First-principles data

[RPBE ΔSCF on r2SCAN+rVV10 geometries] bare Cu(111) slab, surface Cu atom (bonded to H and 9 Cu; level with the adsorbate-free surface's top heavy atom; one of 2 alike) beside reacted H2 (split into 2 × H (on Cu)), coverage 1.14 × 10¹⁴ cm⁻² (remark: other products may be lower): binding energy of the Cu 2p3/2 photoemission line (zero at the Fermi level, calibrated using one measured line) = 932.88 eV, Cu 2p3/2 core-level shift with respect to the substrate line = 0.07 eV